compound & space group & theory & remark & θ$_{D}$ from elastic constants [K] \\
\hline
Ba$_{3}$Sr$_{3}$TiO$_{8}$ & C2/m & SevenNet-l3i5+D3(BJ) (machine-learned potential) & - & 376.2 \\
BeCd$_{2}$HgTe$_{4}$ & I-42m & MACE-MPA-0 (machine-learned potential) & - & 165.2 \\
Sb$_{4}$As$_{2}$S$_{3}$ & C2/m & SevenNet-l3i5 (machine-learned potential) & doubtful: it relaxed to a cell whose proportions differ from the given one's by over 8% & 151.6 \\
K2TaNbO6 & Fm-3m & LDA & - & 674.6 \\